Calculated properties

| Formula | Theory | Remark | Activation energy (E_a) relative to the adsorbed reactant state [eV] |
|---|---|---|---|
| surface reaction CHCHCHC_ads → CCHCHC_ads + H_ads on single-crystal Ir(100) | rev-vdW-DF2 | this method missed its lab check | 0.56 |